Formula  Symmetry  Case  Method  Remark  Average electron effective mass [m₀]
Ge2ZrSnO6  Pm  -  r2SCAN meta-GGA  -  0.66
Y3TaO7  Cmcm  -1% equibiaxial strain in (010)  r2SCAN meta-GGA  doubtful  1.02